Formula	Case	Theory	Remark	Result
a-SiO2 with a surface OH coverage of 4.1 per nm²	(cyclopentadienyl)tris(dimethylamido)hafnium adsorbed on a full inhibitor layer of butylphosphonic acid (bound by BuPO3H2 + OH* → PC4H10O3* + H2O; 3.4 per nm²), 1.45 nm² cell, gas at 10 Pa	transition-state theory on HSE06-D3(BJ)//r2SCAN+rVV10	not checked against measurements; one patch of a glass that a learned potential made; the slab has a lower form; with estimated vibrations	log10 of the equilibrium fractional coverage by the intact molecule, ignoring reactions (250 °C) -8.9
amorphous WO3, OH coverage 4.1 nm⁻² (native WOx model)	MoO2Cl2 adsorbed on a full inhibitor layer of bis(dimethylamino)dimethylsilane (bound by SiMe2(NMe2)2 + 2 H* → SiC4H13N* + C2H7N; 2.0 per nm²), less one molecule per cell,, 1.46 nm² cell, gas at 10 Pa	transition-state theory on rev-vdW-DF2//r2SCAN+rVV10	not checked against measurements; one patch of a glass that a learned potential made; with estimated vibrations	log10 of the equilibrium fractional coverage by the intact molecule, ignoring reactions (400 °C) -5.5
clean W(110)	isopropoxodimethylaluminium adsorbed on a full inhibitor layer of aniline (bound by aniline → C6H6N* + ½ H2; 2.0 per nm²), 1.48 nm² cell, gas at 10 Pa	transition-state theory on r2SCAN+rVV10	not checked against measurements; with estimated vibrations	log10 of the equilibrium fractional coverage by the intact molecule, ignoring reactions (250 °C) 0.0
Cu native-oxide surrogate, Cu2O(100) with 5.6 bridging OH per square nanometer	(1,3-cyclohexadiene)(p-cymene)ruthenium adsorbed, 1.43 nm² cell, gas at 10 Pa	transition-state theory on rev-vdW-DF2//r2SCAN+rVV10	not checked against measurements; crowded by its periodic images	log10 of the equilibrium fractional coverage by the intact molecule, ignoring reactions (250 °C) -5.4
amorphous Al2O3 with 7.2 OH per nm²	HfCl4 adsorbed on a full inhibitor layer of acetylacetone (enol) (bound by Hacac + OH* → C5H7O2* + H2O; 3.6 per nm²), 1.11 nm² cell, gas at 10 Pa	transition-state theory on optB88-vdW//r2SCAN+rVV10	not checked against measurements; one patch of a glass that a learned potential made; the slab has a lower form; with estimated vibrations	log10 of the equilibrium fractional coverage by the intact molecule, ignoring reactions (250 °C) 0.0
a-Ta2O5 with a surface OH coverage of 4.7 per nm²	tricarbonyl(trimethylenemethane)ruthenium adsorbed on a full inhibitor layer of acetylacetone (enol) (bound by Hacac + OH* → C5H7O2* + H2O; 3.1 per nm²), 1.27 nm² cell, gas at 10 Pa	transition-state theory on rev-vdW-DF2//r2SCAN+rVV10	not checked against measurements; one patch of a glass that a learned potential made; the slab has a lower form; with estimated vibrations	log10 of the equilibrium fractional coverage by the intact molecule, ignoring reactions (250 °C) -8.4
clean Ru(0001)	bis(diethylamino)silane adsorbed on a full inhibitor layer of (dimethylamino)trimethylsilane (bound by SiMe3(NMe2) → SiC5H14N* + ½ H2; 1.9 per nm²), 1.57 nm² cell, gas at 10 Pa	transition-state theory on rev-vdW-DF2//r2SCAN+rVV10	not checked against measurements; it binds more strongly between the inhibitors; with estimated vibrations	log10 of the equilibrium fractional coverage by the intact molecule, ignoring reactions (250 °C) -11.2
pristine TiN(100)	MoCl5 adsorbed on a full inhibitor layer of hexafluoroacetylacetone (enol) (bound by Hhfac → C5HO2F6* + ½ H2; 2.8 per nm²), 1.78 nm² cell, gas at 10 Pa	transition-state theory on optB88-vdW//r2SCAN+rVV10	not checked against measurements; the adsorbed precursor is ionized, so this holds only at about one per cell; with estimated vibrations	log10 of the equilibrium fractional coverage by the intact molecule, ignoring reactions (400 °C) -7.7
clean Pt(111)	tetrakis(dimethylamido)hafnium adsorbed on a full inhibitor layer of acetylacetone (enol) (bound by Hacac → C5H7O2* + ½ H2; 2.4 per nm²), less one molecule per cell,, 1.67 nm² cell, gas at 10 Pa	transition-state theory on optB88-vdW//r2SCAN+rVV10	not checked against measurements; with estimated vibrations	log10 of the equilibrium fractional coverage by the intact molecule, ignoring reactions (250 °C) -3.1
bare TiSi2 (C54) (001)	MoCl5 adsorbed on a full inhibitor layer of pyridine (bound by pyridine → C5H4N* + H*; 3.8 per nm²), 1.57 nm² cell, gas at 10 Pa	transition-state theory on optB88-vdW//r2SCAN+rVV10	not checked against measurements; the slab has a lower form; with estimated vibrations	log10 of the equilibrium fractional coverage by the intact molecule, ignoring reactions (400 °C) 0.0
clean Mo(110)	trimethylindium adsorbed, 1.12 nm² cell, gas at 10 Pa	transition-state theory on rev-vdW-DF2//r2SCAN+rVV10	this method missed its lab check on desorption	log10 of the equilibrium fractional coverage by the intact molecule, ignoring reactions (250 °C) -8.3
bare Cu(111)	(cyclopentadienyl)tris(dimethylamido)hafnium adsorbed on a full inhibitor layer of acetylacetone (enol) (bound by Hacac → C5H7O2* + ½ H2; 2.7 per nm²), less one molecule per cell,, 1.48 nm² cell, gas at 10 Pa	transition-state theory on rev-vdW-DF2//r2SCAN+rVV10	not checked against measurements; with estimated vibrations	log10 of the equilibrium fractional coverage by the intact molecule, ignoring reactions (250 °C) -7.1
wurtzite CoO(0001) with 5.7 bridging OH per nm² (a model of cobalt's native oxide), carrying the product of MoCl5 → MoCl4* + Cl*	H2 adsorbed, 1.40 nm² cell, gas at 10 Pa	transition-state theory on HSE06-D3(BJ)//r2SCAN+rVV10	not checked against measurements; the precursor's own reaction is doubtful	log10 of the equilibrium fractional coverage by the intact molecule, ignoring reactions (250 °C) -11.5
amorphous HfO2 with 6.7 OH per nm²	methoxo(methyl)bis(methylcyclopentadienyl)hafnium adsorbed on a full inhibitor layer of (dimethylamino)trimethylsilane (bound by SiMe3(NMe2) + H* → SiC3H9* + C2H7N; 2.5 per nm²), less one molecule per cell,, 1.19 nm² cell, gas at 10 Pa	transition-state theory on optB88-vdW//r2SCAN+rVV10	not checked against measurements; one patch of a glass that a learned potential made; with estimated vibrations	log10 of the equilibrium fractional coverage by the intact molecule, ignoring reactions (250 °C) -2.1
amorphous Si3N4 with 4.3 NH2 and 4.3 NH per nm²	TaCl5 adsorbed, 1.16 nm² cell, gas at 10 Pa	transition-state theory on rev-vdW-DF2//r2SCAN+rVV10	not checked against measurements; includes a surface proton's move; one patch of a glass that a learned potential made; the slab has a lower form	log10 of the equilibrium fractional coverage by the intact molecule, ignoring reactions (250 °C) 0.0
hydroxylated m-ZrO2(-111) with 4.5 × 10¹⁴ bridging OH/cm²	HfCl4 adsorbed on a full inhibitor layer of ethanol (bound by EtOH + OH* → C2H5O* + H2O; 4.5 per nm²), less one molecule per cell,, 1.33 nm² cell, gas at 10 Pa	transition-state theory on HSE06-D3(BJ)//r2SCAN+rVV10	not checked against measurements; with estimated vibrations	log10 of the equilibrium fractional coverage by the intact molecule, ignoring reactions (250 °C) 0.0
amorphous MoO3 with 4.1 OH/nm² (model of the native oxide on Mo)	tricarbonyl(trimethylenemethane)ruthenium adsorbed on a full inhibitor layer of 3-hexyne (bound by hexyne + H* → C6H11*; 2.7 per nm²), 1.46 nm² cell, gas at 10 Pa	transition-state theory on r2SCAN+rVV10	not checked against measurements; one patch of a glass that a learned potential made; with estimated vibrations	log10 of the equilibrium fractional coverage by the intact molecule, ignoring reactions (250 °C) -9.3
amorphous Si2N2O substrate exposing 1.7 NH2, 3.4 OH and 3.4 NH sites per square nanometer	PCl3 adsorbed, 1.18 nm² cell, gas at 10 Pa	transition-state theory on optB88-vdW//r2SCAN+rVV10	not checked against measurements; one patch of a glass that a learned potential made; the slab has a lower form	log10 of the equilibrium fractional coverage by the intact molecule, ignoring reactions (250 °C) -6.5
amorphous-like RuO2 layer on Ru(0001) with 3.8 surface OH per nm² (modelling Ru's native oxide)	tricarbonyl(trimethylenemethane)ruthenium adsorbed on a full inhibitor layer of aniline (bound by aniline + OH* → C6H6N* + H2O; 3.8 per nm²), 1.57 nm² cell, gas at 10 Pa	transition-state theory on rev-vdW-DF2//r2SCAN+rVV10	not checked against measurements; its electronic state is in doubt; one patch of a glass that a learned potential made; with estimated vibrations	log10 of the equilibrium fractional coverage by the intact molecule, ignoring reactions (250 °C) -10.6